First-principles data

[GGA-PBEsol] TaMo₃ (P4/nmm), (100) face, 9.5 Å slab: surface energy = 3.76 J/m²
[optPBE-vdW] Ba4SbI5 (C2/m), (100) surface, 10.1 Å film (remark: doubtful: it includes the strain energy of another functional's geometry): surface energy = 0.17 J/m²
[r²SCAN] BaYAg2 (P4/mmm), (110) surface, 10.6 Å film: surface energy = 0.67 J/m²
[r²SCAN] VCoGe (Pnma), (100) face, 11.9 Å slab: surface energy = 2.15 J/m²